Calculated properties

[LDA] Ge3Cl2Br4 (P-3m1), +2.4% biaxial strain in the (0001) plane: electron effective mass = 0.46 m_0
[HSE06] Cd3PbSeTe3 (R3m): calculated energy gap = 1.67 eV
[PBEsol] MnMgF6 (P312): ΔEf = -2.79 eV per atom
[PBEsol+U] Mn2Al2BaO8 (P-3): maximum local spin moment = 2.968 Bohr magnetons
[r2SCAN] HfAl5N6 (C2/m): ρ_calc = 6.165 g/cm³, mean NN distance = 1.993 angstrom, length of lattice vector a = 5.082 angstrom, b = 8.814 angstrom, unit-cell edge length c = 5.068 angstrom, cell angle beta (conventional cell) = 109.4 °
[PET-OMAD-S+D3(BJ) (machine-learned potential)] GaAl5N5As (P1): Hill shear modulus = 86.47 GPa, Hill-averaged Young's modulus = 221.0 GPa, polycrystalline Poisson's ratio ν (Hill average) = 0.278, empirically predicted hardness HV = 13.06 GPa, polycrystalline longitudinal sound velocity = 8.339 km s⁻¹, aggregate shear-wave velocity VS = 4.626 km s⁻¹
[PBEsol] Nb2Fe3Ni4 (C2/m): total magnetic moment per atom = 0.66 μB/atom
[PBEsol] Nb3TiCN3 (P3m1), +1.6% biaxial strain in the (0001) plane, other dimensions held: near-Fermi-level density of states (DOS, window half-width ≈ 0.2 eV) = 0.445 states/eV per atom, total energy per atom referenced to zero strain = 9.624 meV atom⁻¹, average in-plane stress (tensile positive) = 9.155 GPa